{"compound": "otherwise clean Si(001)-(2×1) surface", "system": "band of the Si-Cl stretch of Cl bonded to Si (mixed with the motion of the slab's own bonds; one mode per cell) at the reacting site before the step Cl* + H* → HCl(g) (at the two atoms of one dimer (Si-Cl and Si-H)), 2.4 nm² cell", "method": "r2SCAN+rVV10", "remark": "not checked against measurements; this method's intensities are noisy on Si and Ge, and weak ones by twofold or more", "infrared intensity per cell for polarization perpendicular to the surface [km/mol]": 24}